{"formula": "AgCuZrTe3", "sg": "C2/m", "xc": "HSE", "computed electronic band gap [eV]": 0.7}
{"formula": "rhombohedral HgIn₄MgSe₈", "sg": "R3m", "xc": "r²SCAN+rVV10", "computed electronic band gap [eV]": 0.2}
{"formula": "trigonal CsMo₂O₈Tl₃", "sg": "P-3m1", "xc": "HSE", "computed electronic band gap [eV]": 4.1}
{"formula": "orthorhombic C₂CsO₄Rb", "sg": "Pnma", "xc": "r²SCAN+rVV10", "computed electronic band gap [eV]": 3.5}